First-principles data

compound, space group, case, theory, remark, result, measured
monoclinic BaMoO4 (001) surface, "P2_1/m, No. 11", 7.5 Å slab, HISS+SOC, -, theoretical smallest direct gap 6.705 eV, "bulk BaMoO4 (scheelite, I41/a): optical gap 4.3 eV (powder, solid-state synthesis at 900 C, crystallite size 154 nm, UV-Vis absorption)"
tetragonal LuPb2 (101) surface, "I4/mmm, No. 139", 7.3 Å slab, DFT (r2SCAN), -, surface energy 0.67 J/m2, -
MgZnS2, Pnma, "(001) surface, 20.6 Å film", HISS, -, electron affinity 2.90 eV, -
Sc5FeZn4, P4/mmm, -, DFT (PBEsol), -, lattice constant a 3.223 Å; lattice constant c 16.60 Å; density 5.220 g/cm³; mean distance to the nearest neighbour 2.799 Å; shortest distance between two atoms 2.699 Å, -
rhombohedral ScW2Fe9, "R-3m, No. 166", "neutral point defect V_Fe (12-fold site), 36-site supercell, all Δμ = 0 relative to the elemental phases", DFT (PBEsol), -, formation energy 1.73 eV, -
WAlGe, I4mm, -, PET-OMAD-S (machine-learned potential), -, volume 14.8 Å³/atom, -
tetragonal MgZnSn2As4, "I-4, No. 82", "point defect Pb_Sn (site 1 of 2), 1 out of 10", SevenNet-0 (machine-learned potential), -, substitution energy 0.65 eV, -
tetragonal LaYInGa, "P4mm, No. 99", "neutral point defect La_Y, 32-site supercell, all Δμ = 0 relative to the elemental phases", DFT (LDA), doubtful: it includes the strain energy of another functional's geometry, formation energy 0.14 eV, -
monoclinic KLaSiSe4, "P2_1, No. 4", "neutral point defect V_Se (site 1 of 4), 28-site supercell", hybrid DFT (HSE06), -, mean outward shift of the defect site's first shell of neighbours -0.205 Å; largest shift of a host atom 0.341 Å, -
tetragonal AuCu2Zn (100) surface, "I-4m2, No. 119", 9.4 Å slab, DFT (r2SCAN), -, surface energy 1.39 J/m2, -
CaLa2Cu3, P4/mmm, "Ce substituting for La, 1 in 8", DFT (r2SCAN), -, lattice constant a 3.568 Å; lattice constant c 10.97 Å; mean distance from the doped site to its 8 nearest neighbours 2.939 Å; change in volume per atom -1.371 %, -
Sn4S3Se4Te, Pm, "neutral S vacancy (site 1 of 3), 24-atom cell", DFT (r2SCAN), -, theoretical gap between filled and empty levels 0.000 eV, -
orthorhombic WCo5Pt6, "Cmmm, No. 65", -, DFT (r2SCAN), -, theoretical band gap 0.00 eV, -
rhombohedral Bi2Sb2Te3 (11-20) surface, "R-3m, No. 166", 8.7 Å slab, HISS, -, electron affinity 4.19 eV, -
tetragonal Zr3GeO8, "I-42m, No. 121", "neutral point defect Ge_Zr (4-fold site), 24-site supercell, all Δμ = 0 relative to the elemental phases", AM05, doubtful: it includes the strain energy of another functional's geometry, formation energy 5.72 eV, -
WMoSeTe3, -, "neutral Te vacancy (site 1 of 3) in a sheet, 36-atom cell", WC, -, theoretical widest gap near the Fermi level 0.851 eV; theoretical gap between filled and empty levels 0.851 eV, -